DFT results

According to PBEsol ΔSCF on r2SCAN+rVV10 geometries, an O atom (in C6H16O4V; bonded to H and V; accepting 2 H bonds from O, donating an H bond to O; one of 2 alike) of the adsorbed product of the step O-VO(OiPr)2* + H2O → O-V(OH)2(OiPr)2* (earlier: VO(OiPr)3 binds at O-H and loses OiPr as iPrOH) on α-cristobalite SiO2(101) slab with single (Q3) silanols at a coverage of 4.9 nm⁻² (areal coverage of 0.61 per square nanometer) (remark: its lab check passed, but had no case like this; the product may have lower forms) has an O 1s BE (vs. E_vac of the adsorbate-free surface, one-point calibration to experiment) of 537.19 eV and an O 1s CLS relative to the substrate component of -0.75 eV. According to HSE06 ΔSCF on r2SCAN+rVV10 geometries, an O atom (bonded to H and O, and to Hf of the surface; donating an H bond to F) of intact adsorbed H2O2 on fluorinated monoclinic HfO2(-111) with a surface F density of 18.3 × 10¹⁴ cm⁻² (areal coverage of 0.76 per square nanometer) (remark: its lab check passed, but had no case like this; the surface is metastable, as it has a lower form; a bond of the surface opens; less sure, as electrons probably drifted into a level that the hole pulls down) has an O 1s BE (vs. E_vac of the adsorbate-free surface, one-point calibration to experiment) of 541.61 eV and an O 1s CLS relative to the substrate component of 3.66 eV. At the r2SCAN ΔSCF on r2SCAN+rVV10 geometries level, a surface O atom (bonded to H and 2 Al; level with the adsorbate-free surface's top heavy atom) beside reacted EtSH (split into C2H5S (on Al) and H (on O)) on bare amorphous Al2O3 (coverage 0.90 per nm²) (remark: its lab check passed, but had no case like this; one small patch, and a learned potential made the glass; other products may be lower) shows an O 1s BE (vs. E_vac of the adsorbate-free surface, one-point calibration to experiment) of 538.82 eV, an O 1s CLS relative to the substrate component of 1.95 eV, an initial-state contribution to the substrate-referenced oxygen 1s binding-energy shift of 1.17 eV and an O 1s XPS shift due to final-state effects, measured from the substrate's own peak of 0.78 eV.